DFT results

compound, space group, case, functional, result
PdCsF₅, #2, non-spin-polarized, r2SCAN+rVV10, ρ_calc 4.75 g cm⁻³; cohesive energy of the solid 3.44 eV per atom
CaMgTe2, P-421m, -, DFT (r2SCAN), ρ_calc 4.12 g cm⁻³; formation energy ΔEcp relative to the most competing phases 102 meV per atom; cohesive energy of the solid 3.48 eV per atom